With r²SCAN on HSE06 geometries, we obtain for chromium at the silicon position in 4H-SiC (4H polytype, charge 0, spin 1, on the quasi-cubic site of Si, about C3v symmetry, nucleus: Si with 4 C at 1.88 to 1.89 Å, 5.07 Å from the atom with the most spin) (remark: the isotropic part lacks core polarization) a ²⁹Si Fermi contact term of 0.79 MHz and an anisotropic HF interaction constant b for ²⁹Si (defined by A∥ = a + 2b) of -0.08 MHz.